* ZnSe(110)/SiO₂(100) (P4₁2₁2): r2SCAN+rVV10 with HSE06 band edges valence band discontinuity ΔEv (positive if higher in ZnSe) 2.32 eV, conduction band discontinuity ΔEc (positive if higher in ZnSe) -2.89 eV
* PbSe(110)/Ba₃SiO₅(112): r2SCAN+rVV10 with HSE06 band edges valence band discontinuity ΔEv (positive if higher in PbSe) 0.19 eV
* ScNi₂(100)/Ba₂ZrO₄(001) interface: r2SCAN+rVV10 (remark: this method failed a lab check: work of separation) ideal work of separation (W_sep) 1.57 J m-2
* In0.8125Ga0.1875P/In0.625Ga0.375As on InP(001): HSE06 + SOC conduction band discontinuity ΔEc (positive if higher in In₀.₆₂₅Ga₀.₃₇₅As) -0.431 eV, valence band discontinuity ΔEv (positive if higher in In₀.₈₁₂₅Ga₀.₁₈₇₅P) -0.402 eV, calculated band gap Eg of In₀.₈₁₂₅Ga₀.₁₈₇₅P 1.368 eV, calculated band gap Eg of In₀.₆₂₅Ga₀.₃₇₅As 0.536 eV